{"formula": "Fe3AlB4", "sg": "Pmmm, #47", "xc": "GGA-PBEsol", "volume per atom [Å³/atom]": 8.2}
{"formula": "MoZn", "sg": "I4/mmm, #139", "case": "+2% biaxial strain in the (100) plane", "xc": "PET-OMAD-S (machine-learned potential)", "volume per atom [Å³/atom]": 14.9}
{"formula": "LaMoN3", "sg": "P2_1/m, #11", "case": "+2% biaxial strain in the (001) plane", "xc": "GAM", "volume per atom [Å³/atom]": 17.6}
{"formula": "Mg4ZnCdSe6", "sg": "C2, #5", "xc": "r²SCAN", "volume per atom [Å³/atom]": 20.7}
{"formula": "PtCu", "sg": "C2/m, #12", "xc": "MEAM (force field)", "volume per atom [Å³/atom]": 13.6}
{"formula": "Sn2Ta2SSe7", "sg": "P3m1, #156", "xc": "r2SCAN+D3(BJ)", "volume per atom [Å³/atom]": 23.8}
{"formula": "BaScCuSe3", "sg": "Cmcm", "xc": "SevenNet-l3i5 (machine-learned potential)", "volume per atom [Å³/atom]": 24.5}
{"formula": "Hf2NbVN4", "sg": "P-1", "case": "P-1 order with 60% unlike pairs", "xc": "r²SCAN", "volume per atom [Å³/atom]": 10.9}
{"formula": "Fe3ZnGe2", "sg": "P6/mmm, #191", "xc": "r²SCAN", "remark": "doubtful", "volume per atom [Å³/atom]": 14.7}
{"formula": "MnGe3Te4", "sg": "R-3m, #166", "xc": "GGA-PBEsol", "volume per atom [Å³/atom]": 25.0}
{"formula": "CdZn6Se7", "sg": "R3m, #160", "xc": "Stillinger-Weber (force field)", "volume per atom [Å³/atom]": 23.4}
{"formula": "V6OsCo", "sg": "Pm-3, #200", "xc": "r²SCAN", "volume per atom [Å³/atom]": 13.0}